## cubic SnSiO₄ (F4̄3m)
DFT-PBEsol results
conduction-band effective mass: 0.48 m_e

## MgCd2HgS4 (P3m1)
DFT-PBEsol results
conduction-band effective mass: 0.11 m_e

## monoclinic TiSi₂O₆ (C2), -1% biaxial strain in the (001) plane
GLLB-SC results
remark: doubtful
conduction-band effective mass: 9.06 m_e

## tetragonal Ga₂In₃P₅ (I4̄m2), +2.4% uniaxial strain along [100]
LAK results
conduction-band effective mass: 0.11 m_e

## Ag2TaNbO6 (R-3), +2% uniaxial strain along [0001]
mBJ results
conduction-band effective mass: 0.60 m_e

## rutile-type CaBr₂ (P4₂/mnm)
DFT-PBE results
conduction-band effective mass: 0.85 m_e

## PbSeO4 (C2/c)
revPBE results
conduction-band effective mass: 0.97 m_e

## monoclinic Zn₃CdTe₄ (Cm), at 12 GPa
PBE+D3(BJ) results
conduction-band effective mass: 0.23 m_e

## tetragonal Pb₃MgO₄ (I4mm), +1.5% biaxial strain in the (001) plane
rev-vdW-DF2 results
conduction-band effective mass: 0.47 m_e

## monoclinic GaIn₃P₄ (Cm)
DFT-PBE results
conduction-band effective mass: 0.06 m_e

## Sc2Ge2S5 (P-3m1)
vdW-DF-cx results
conduction-band effective mass: 0.37 m_e

## cubic Al₄SbAs₃ (P4̄3m)
PBEsol+D3(BJ) results
conduction-band effective mass: 0.17 m_e

## matlockite-type BaFCl (P4/nmm), at 4.5 GPa
DFT-r2SCAN results
conduction-band effective mass: 0.52 m_e

## GeSi4C5 (I-4)
DFT (LDA) results
remark: doubtful
conduction-band effective mass: 0.29 m_e

## cubic perovskite CdCsF₃, +1% biaxial strain in the (111) plane
DFT (LDA) results
conduction-band effective mass: 0.38 m_e

## trigonal Zn₂Pb₂S₃Se (P3m1)
DFT-r2SCAN results
conduction-band effective mass: 0.77 m_e

## SnS, two-dimensional crystal
DFT (LDA) results
conduction-band effective mass: 0.95 m_e

## tetragonal Sn₂TiZrBa₄O₁₂ (I4/mmm)
revPBE results
conduction-band effective mass: 0.31 m_e

## monoclinic Al₃InSc₂N₆ (Cm), -4.5% biaxial strain in the (001) plane, other dimensions held
DFT-PBEsol results
conduction-band effective mass: 0.50 m_e

## cotunnite-type SrH2 (Pnma)
DFT-PBE results
conduction-band effective mass: 0.62 m_e

## monoclinic Zn₈Cd₂S₈TeSe (Pm)
DFT-PBEsol results
conduction-band effective mass: 0.14 m_e

## monoclinic GaB₂N₂P (Cm)
DFT-r2SCAN results
conduction-band effective mass: 0.69 m_e

## TiWO5 (I4mm)
DFT-r2SCAN results
remark: doubtful
conduction-band effective mass: 0.41 m_e

## monoclinic ZrGeSiO₆ (P2)
DFT-r2SCAN results
conduction-band effective mass: 0.69 m_e

## monoclinic Zn₄Te₃S (Cm)
AM05 results
conduction-band effective mass: 0.12 m_e

## tetragonal ScKF₄ (I4̄m2)
DFT-PBEsol results
conduction-band effective mass: 2.64 m_e

## trigonal Li₃CsS₂ (P3̄m1), +2% biaxial strain in the (0001) plane, other dimensions held
DFT-r2SCAN results
conduction-band effective mass: 0.45 m_e

## rhombohedral Ta₂LiKO₆ (R3)
DFT-PBEsol results
conduction-band effective mass: 1.37 m_e

## α-Cs3Sb2Cl9 (P321), at 8 GPa
revPBE+D3(BJ) results
conduction-band effective mass: 0.37 m_e

## tetragonal PbHfSr₂O₆ (I4/m)
DFT-PBEsol results
conduction-band effective mass: 0.40 m_e

## trigonal AlGaInN₃ (P3m1)
DFT-PBEsol results
conduction-band effective mass: 0.13 m_e

## monoclinic Pb₂P₂S₇ (C2), +1% uniaxial strain along [001]
mBJ results
remark: doubtful
conduction-band effective mass: 1.65 m_e